Calculated properties

When ordered W₀.₅Mo₀.₅S₁.₇₅Se₀.₂₅ (Pm) (uniaxial strain ε = -1% along [010]) is calculated with HSE06@PBE, the theoretical band gap is 1.27 eV.